Computed values

Crystal & Space group & System & Theory & Remark & Result \\
\hline
Si surface vacancy on C11b MoSi₂(103) with Mo/Si termination & - & ideal, unreconstructed surface & r2SCAN & not checked against measurements; may include the magnetism of the slab's underside; uses lower magnetic states in which it wasn't relaxed; this ideal face wouldn't be stable in equilibrium; may not be converged with the cell's size & effective formation energy, measured from the perfectly stoichiometric bulk crystal at 300 °C 1.30 eV \\
ZB GaAs & - & vanadium interstitial, in the lowest-energy configuration along its migration path & HSE06 & the same calculation in r2SCAN missed its lab check & diagonal component of the isotropic elastic dipole tensor, P_11 = P_22 = P_33 (charge state +2, E_F at VBM, positive for lattice expansion) 5.9 eV \\
h-BN & P63/mmc & C on N's site next to Si on B's site, at the measured lattice, charge +1, spin 1/2, about Cs symmetry, nucleus: N with 3 B at 1.43 to 1.46 Å, 3.21 Å from the atom with the most spin, mean of 2 alike & PBEsol on HSE06 geometries & - & ¹⁴N Fermi contact hyperfine constant 1.36 MHz; ¹⁴N dipolar HFCC A_dip (A∥ = A_iso + 2A_dip) 0.96 MHz; ¹⁴N NQCC -0.17 MHz; spin density integrated over the atom's Voronoi cell 0.017 electrons \\
initially unpassivated GaN(101̄0) with hydrogen adsorbed to an areal density of 4.1 atoms/nm² & - & 0.99 nm^2 surface supercell & r2SCAN+rVV10 & from a provisional projection & ICOHP_avg,before of retained Ga–N back bonds for surface Ga that ends up bonded to 1 added H -6.69 eV; ⟨ICOHP⟩ of intact Ga–N backbonds, after modification, surface Ga with 1 added H -5.20 eV \\
amorphous HfO2 on monolayer MoS2 & - & O atom (bonded to 3 Hf at 1.97 to 2.20 Å; 2.1 Å from the defect's centre; 3.3 Å into the amorphous HfO2 from the interface) at an O vacancy (charge 0; 4.2 Å into the amorphous HfO2 from the interface) in a stack & r2SCAN ΔSCF on HSE06+D3(BJ) geometries & atoms' shifts narrowly missed their lab check; one small model of the interface & core-level shift (CLS) of O 1s from its mean binding energy inside the pristine (defect-free) amorphous HfO₂ 0.19 eV \\
ZrSi₂ & Cmcm, #63 & Sb replacing Zr & PBEsol on r2SCAN geometries & not checked against measurements & heat of solution of antimony (references: bulk Sb and bulk Zr) 5.19 eV \\
bilayer of PtSSe (Se-Pt-S from the bottom) on PtSSe (S-Pt-Se from the bottom) sliding from AbC AcB to AbC BaC stacking & - & stacking listed bottom to top, anions in uppercase & optB86b-vdW & not checked against measurements; sensitive to the choice of valence shells & shear domain wall energy γ_DW from the Frenkel-Kontorova model 0.864 eV/nm; tensile domain wall energy (Frenkel-Kontorova model) 1.434 eV/nm; tensile domain-wall width w from the Frenkel-Kontorova (FK) model 4.95 nm \\
CH₃C(CH₂)OH_ads on iridium (100) & - & - & r2SCAN+rVV10//rev-vdW-DF2 & the same calculation in rev-vdW-DF2 missed its lab check & ΔE_ads (negative for stable adsorption) -2.15 eV; formation energy relative to CH₄(g), H₂O(g) and H₂(g) 1.58 eV \\
CH₃OH(a) → CH₃O(a) + H(a) on Rh(111) precovered with 1.3 hexafluoroacetylacetonato ligands/nm² & - & 1.57 nm² cell, hfac: hexafluoroacetylacetonate & harmonic transition-state theory on optB88-vdW//rev-vdW-DF2 & the same calculation in rev-vdW-DF2 missed its lab check on clean surfaces' barriers; the barrier may be too high, as the path starts above the reactants' lowest state; any barrier to entering the layer is left out & log10 of the reactive sticking coefficient at 300 °C, neglecting site blocking by the layer -2.9 \\
clean Mo(110) & - & ordered monolayer of the phosphonic acid C11H26NO3P (R-PO(OH)2 → RPO3H* + ½ H2, R = 11-aminoundecyl) & rev-vdW-DF2 & this kind of calculation missed its lab check & molecular areal density of lowest energy per molecule (candidates 3.58, 4.09 and 4.77) 4.77 molecules/nm² \\
zirconium-doped cubic SrTiO₃ (space group Pm-3m), 3.7% Ti-site substitution, 6.2×10²⁰ cm⁻³ & - & periodic dopants in the neutral charge state, lattice vectors of the r2SCAN-relaxed undoped host, spin-orbit effects omitted & LAK on r2SCAN geometries & not checked against measurements; forms that distort the whole host were lower & energy shift of the top of the valence band on doping, with the cores of the host atoms lined up -0.017 eV; spectral weight P_Km(k) of the valence band edge state 100 %; zirconium character of the valence band edge 0.0 %; CBM shift upon doping, with host-core alignment 0.020 eV; spectral weight retained by the conduction band edge 89 %; Zr character at the bottom of the conduction band 0.3 % \\
bare GeO₂ rutile (110) & - & etch step *OH + *OH → *O + H2O(g) (H2O forming from OH and a neighbouring OH; once the site has reacted with 2 HF), supercell cross-section 1.07 nm² & transition-state theory on r2SCAN+rVV10 & not checked against measurements; sensitive to the slab's thickness; the initial surface may have a lower form; the products lie above the transition state & lg(k/s⁻¹) for surmounting the energy barrier at 25 °C -21.7; lg(k/s⁻¹) for surmounting the energy barrier at 250 °C -6.6; lg(k/s⁻¹) for surmounting the energy barrier at 600 °C 1.5 \\
beta-Ga₂O₃ (010) (clean surface) & - & surface Ga atom (bonded to 3 O, and to O of the adsorbate; 0.2 Å below the adsorbate-free surface's top heavy atom) beside reacted MoO2Cl2 (split into ClMoO2 (on Ga and O) and Cl (on Ga)), surface coverage 0.73 nm⁻² & PBEsol ΔSCF on r2SCAN+rVV10 geometries & its lab check passed, but had no case like this; the surface is metastable, as it has a lower form; other products may be lower & Ga 2p3/2 binding energy shift relative to the substrate peak -0.09 eV \\
sapphire (Al₂O₃) & - & La replacing Al complexed with an O vacancy, lowest-energy structure taken separately for each charge & r2SCAN & not checked against measurements & relaxation volume in charge state +2 with the Fermi level at the valence band maximum 15.8 Å³; relaxation volume in charge state +2 with the Fermi level at the conduction band minimum 31.7 Å³; strain derivative of the defect formation energy, dE_f/dε, for biaxial tension in the (001) plane, q = +2, E_F at the VBM -121 meV/%; rate of change of the formation energy with uniaxial-stress tensile strain along [100], q = +2, Fermi energy at the valence band edge, lowest value over orientations -65 meV/%; max ∂E_form/∂ε for [100] uniaxial stress, tension positive, maximum taken over orientations, charge state q = +2, ε_F = VBM -12 meV/% \\
amorphous oxide with a metal composition of In:Ga:Zn = 2:3:1 & - & O atom (bonded to 1 In and 2 Ga; 2.89 Å from the defect) at an O vacancy holding one H (charge +1; as H on metal; the missing O was bonded to 1 In and 2 Ga; nearest metals Ga at 1.6 Å, In at 2.5 Å, Ga at 2.8 Å, Ga at 2.8 Å and In at 3.2 Å) & HSE06 on r2SCAN geometries & such values missed their lab check; a learned potential made the glass; includes a lasting rearrangement of the glass & ¹⁷O quadrupole coupling C_Q (eQV_zz/h) 4.07 MHz \\
amorphous oxide of Ga and Zn in the atomic ratio 1:1 & - & O atom (neighbours Ga at 1.75 Å (which has 3 O), Zn at 1.89 Å (4 O), Zn at 1.91 Å (4 O); 3.47 Å from the defect) at an O vacancy (charge +2; the missing O was bonded to 2 Ga and 1 Zn; nearest metals Zn at 2.0 Å, Ga at 2.2 Å, Ga at 2.9 Å, Zn at 3.3 Å and Ga at 3.5 Å), broadening = 1 eV, energy calibrated to expt. ZnO peak & LAK with a full core hole on r2SCAN geometries & not checked against measurements; a learned potential made the glass & X-ray absorption cross-section σ at O K-edge peak 1 of 4 0.37 Mb; O K-edge absorption cross section at the 2nd of 4 peaks 1.21 Mb; peak absorption cross section σ_peak at the oxygen K edge (3rd peak out of 4) 0.75 Mb; O K-edge XAS peak cross-section (peak 4 of 4) 0.49 Mb \\